Simulation summary

With r²SCAN, we obtain for Nb2Si (P-62m) an imaginary part of the interband dielectric function at 0.5 eV of 70, an imaginary part of the interband dielectric function at 0.75 eV of 42, an imaginary part of the interband dielectric function at 1 eV of 28, an imaginary part of the interband dielectric function at 1.25 eV of 25, an imaginary part of the interband dielectric function at 1.5 eV of 30 and an imaginary part of the interband dielectric function at 2 eV of 31.